Simulation summary

lanthanum diiodide [I4/mmm] by vdW-DF3-opt2 => density 6.18 g/cm³, energy above competing phases -34 meV/atom, states at Fermi level 0.42 per eV per atom
Ba2La3Ti3NbO15 [P3c1] by HSE06 hybrid DFT => magnetic moment 0.00 μB per atom
Sr2GaSbO6 [I4/m] by r2SCANh => electronic permittivity 3.78, lowest optical vibration at Γ 24 cm⁻¹, highest vibration at Γ, with the longitudinal shift 808 cm⁻¹
ScVSi [P4/nmm] by r2SCAN meta-GGA (remark: the magnetic order is undecided) => largest atomic moment 0.22 μB, magnetisation 0.14 T, size of the spin polarisation at Fermi level 27 %, lead of parallel spins over the best other order 3 meV per magnetic atom
G-phase Ti6Ni7Al16, (100) slab, spin-paired calculation by r2SCAN meta-GGA => surface energy 2.12 J/m²
Zr3Te [I-4] by r2SCAN meta-GGA => volume 23.0 Å³ per atom
Nb2CuSi2 [Immm], (110) slab by r2SCAN+rVV10 => surface energy 2.13 J/m²
CaPdIn4 [Pmma] by r2SCAN meta-GGA => magnetic moment 0.00 μB per atom
Ga2Te5 [C2/m] by HSE06, on the structure from r2SCAN+rVV10, of the electrons alone, at long wavelengths => birefringence in HSE06 1.194, refractive index in HSE06 3.420
Sb3Te2 [R-3m] by vdW-DF3-opt2 => magnetic moment 0.00 μB per atom
Ra2Mn(OH)6 [P21/c] by r2SCAN+U, with HSE06's ε∞ => static dielectric constant 14.7
BaMn2O(PO4)2 [Pnma] by r2SCAN+U => shear modulus 30 GPa, Young's modulus 81 GPa